First-principles data

formula & space group & functional & bulk modulus [GPa] \\
\hline
Fe3 La1 Si2 & #194 & r2SCAN & 114 \\
C14H18CuMo4N10O13 & #2 & r2SCAN+rVV10 & 32 \\
Na3BaSr2Sb3 & Amm2 & r2SCAN+rVV10 & 32 \\
Ir2 Rh1 W1 & #40 & r2SCAN & 359 \\